r²SCAN gives monoclinic Ag2Al3Au7O6 (No. 12) a net moment of 0.00 μB/atom. r2SCAN+rVV10 gives triclinic Cs2S3Sb2Te (No. 2) an energy of formation of -0.82 eV/atom. HSE gives orthorhombic K6S2Te (No. 71) an energy of formation of -1.13 eV/atom. r2SCAN+rVV10 gives Bi2ZnTiMoO9 (C2) a density of 7.12 g/cm³, an energy above competing phases of 56 meV/atom and a cohesive energy of 5.17 eV/atom.